| crystal | space group | method | result |
|---|---|---|---|
| Ba8Bi8HCl39 | P2 | HSEsol | computed band gap 2.64 eV |
| C14 HfAl₂(11-20) | - | r2SCAN meta-GGA | work function 4.31 eV |
| MgHfS₂ | P6₃/mmc, No. 194 | r2SCAN meta-GGA | shear modulus 78 GPa; Young's modulus 191 GPa |
| PtTeO₃ | P2₁/m, No. 11 | vdW-DF-cx | density 8.09 g/cm³; energy above competing phases 123 meV/atom |
| V₃Mn₄Co | Im-3m, No. 229 | r2SCAN meta-GGA | magnetic moment 0.61 μB/atom |
| LuMg₂O₂(BO₃) | Pbam, No. 55 | r²SCAN+rVV10 | magnetic moment 0.00 μB/atom |
| TlCa₃InTe₄ | P3m1, No. 156 | r2SCAN meta-GGA | magnetic moment 0.00 μB/atom |
| copper metavanadate | P-1, No. 2 | r²SCAN+U | formation energy -2.00 eV/atom |